First-principles data

gas-phase negative ion formation via e⁻ + HfCl4(NH3) → HfCl3(NH3)⁻ + Cl by ωB97M-V//ωB97X-D3(BJ) (remark: not checked against measurements) -> minimum energy thermochemically required for the reaction at 0 K 4.23 eV
the gas-phase dissociative ionization e⁻ + EtNH2 → CH3CHNH2 + H⁺ + 2 e⁻, parent molecule: ethylamine by ωB97M-V//ωB97X-D3(BJ) -> minimum energy thermochemically required for the reaction at 0 K 17.29 eV
gas-phase negative ion formation via e⁻ + LuBr2 → LuBr⁻ + Br by PBE0-D3(BJ)//ωB97X-D3(BJ) (remark: not checked against measurements) -> minimum energy thermochemically required for the reaction at 0 K 3.44 eV
the gas-phase dissociative electron attachment e⁻ + VMe2 → VMe + CH3⁻ by PBE0-D3(BJ)//ωB97X-D3(BJ) (remark: not checked against measurements) -> minimum energy thermochemically required for the reaction at 0 K 2.42 eV
gas-phase dissociative electron attachment e⁻ + Si(OEt) → Si⁻ + OEt by CCSD(T)//ωB97X-D3(BJ) (remark: not checked against measurements; a structure keeps a stray imaginary mode) -> minimum energy thermochemically required for the reaction at 0 K 3.14 eV
gas-phase dissociative electron attachment e⁻ + Cu(acac)(CO) → Cu(CO) + acac⁻, acac: acetylacetonato by ωB97M-V//ωB97X-D3(BJ) (remark: not checked against measurements) -> minimum energy thermochemically required for the reaction at 0 K 1.77 eV
gas-phase dissociative ionization e⁻ + LaCl2(SMe) → LaCl2⁺ + SMe + 2 e⁻ by B2GP-PLYP-D3(BJ)//ωB97X-D3(BJ) (remark: not checked against measurements) -> minimum energy thermochemically required for the reaction at 0 K 9.68 eV
gas-phase negative ion formation via e⁻ + HOI → OH⁻ + I by r2SCAN-D4//ωB97X-D3(BJ) (remark: not checked against measurements) -> minimum energy thermochemically required for the reaction at 0 K 0.32 eV
gas-phase ion-pair formation e⁻ + Ta(NtBu)H3 → Ta(NtBu)H2⁺ + H⁻ + e⁻ by PBE0-D3(BJ)//ωB97X-D3(BJ) (remark: not checked against measurements) -> minimum energy thermochemically required for the reaction at 0 K 9.64 eV
gas-phase dissociative ionization e⁻ + SiH2(NEt2) → SiH2⁺ + NEt2 + 2 e⁻ by r2SCAN-D4//ωB97X-D3(BJ) (remark: not checked against measurements) -> minimum energy thermochemically required for the reaction at 0 K 11.91 eV
gas-phase dissociative electron attachment e⁻ + B(OiPr)3 → B(OiPr)2⁻ + OiPr by PBE0-D3(BJ)//ωB97X-D3(BJ) (remark: not checked against measurements) -> minimum energy thermochemically required for the reaction at 0 K 5.24 eV
gas-phase DI process GeH2(AsH3) + e⁻ → AsH3 + [GeH2]⁺ (loosely bound adduct of its fragments) + 2 e⁻ by B2GP-PLYP-D3(BJ)//ωB97X-D3(BJ) (remark: not checked against measurements) -> minimum energy thermochemically required for the reaction at 0 K 9.48 eV
the gas-phase dissociative ionization e⁻ + MoCl(PMe3) → MoCl + PMe3⁺ + 2 e⁻ by r2SCAN-D4//ωB97X-D3(BJ) (remark: not checked against measurements) -> minimum energy thermochemically required for the reaction at 0 K 9.22 eV
gas-phase ion-pair formation e⁻ + Rh(MeCp)(cod) → Rh(MeCp)⁻ + cod⁺ + e⁻, cod: 1,5-cyclooctadiene by ωB97M-V//ωB97X-D3(BJ) (remark: not checked against measurements; the double hybrid and the other functionals disagree) -> minimum energy thermochemically required for the reaction at 0 K 11.49 eV
gas-phase dissociative electron attachment e⁻ + CF3CH=CF2 → CF2=CH + CF3⁻, parent molecule: 1,1,3,3,3-pentafluoropropene by ωB97M-V//ωB97X-D3(BJ) (remark: not checked against measurements) -> minimum energy thermochemically required for the reaction at 0 K 3.00 eV
gas-phase reaction e + SiCl2I → SiClI + Cl⁺ + 2e by PBE0-D3(BJ)//ωB97X-D3(BJ) (remark: not checked against measurements) -> minimum energy thermochemically required for the reaction at 0 K 16.02 eV
gas-phase dissociative electron attachment e⁻ + GeMe(NMe2) → GeMe⁻ + NMe2 by ωB97M-V//ωB97X-D3(BJ) (remark: not checked against measurements) -> minimum energy thermochemically required for the reaction at 0 K 2.53 eV
gas-phase dissociative electron attachment e⁻ + HfEt(NMe2)3 → Hf(NMe2)3⁻ + C2H5 by r2SCAN-D4//ωB97X-D3(BJ) (remark: not checked against measurements) -> minimum energy thermochemically required for the reaction at 0 K 2.86 eV
the gas-phase dissociative ionization e⁻ + OsCp → Os⁺ + Cp + 2 e⁻ by B2GP-PLYP-D3(BJ)//ωB97X-D3(BJ) (remark: not checked against measurements; a structure keeps a stray imaginary mode) -> minimum energy thermochemically required for the reaction at 0 K 12.02 eV
gas-phase dissociative electron attachment e⁻ + NiF(dmap) → Ni(dmap) + F⁻, dmap: 1-dimethylamino-2-propoxo by ωB97M-V//ωB97X-D3(BJ) (remark: not checked against measurements) -> minimum energy thermochemically required for the reaction at 0 K 1.95 eV
gas-phase dissociative ionization e⁻ + La(tBu)Cl2 → LaCl2 + tBu⁺ + 2 e⁻ by PBE0-D3(BJ)//ωB97X-D3(BJ) (remark: not checked against measurements) -> minimum energy thermochemically required for the reaction at 0 K 9.14 eV
TaCl3I⁺ + Cl + 2e⁻ channel in electron ionization of gaseous TaCl4I by ωB97M-V//ωB97X-D3(BJ) (remark: not checked against measurements) -> minimum energy thermochemically required for the reaction at 0 K 10.61 eV
the gas-phase ion-pair formation e⁻ + Ir(EtCp)(cod) → Ir(cod)⁺ + EtCp⁻ + e⁻, cod: 1,5-cyclooctadiene by PBE0-D3(BJ)//ωB97X-D3(BJ) (remark: not checked against measurements) -> minimum energy thermochemically required for the reaction at 0 K 9.14 eV
gas-phase DEA reaction RhCl2(NH2) + e⁻ → RhCl(NH2) + Cl⁻ by B2GP-PLYP-D3(BJ)//ωB97X-D3(BJ) (remark: not checked against measurements; a ground state's spin is unsure) -> minimum energy thermochemically required for the reaction at 0 K -0.50 eV